Simulation summary

Crystal, Symmetry, Functional, Softest optical mode frequency at q = 0 (negative if unstable) [cm⁻¹]
NiPtCoCu, Pmmm, EAM (force field), 146.0
InCuNa2P2, P-4m2, PET-OMAD-S (machine-learned potential), 74.83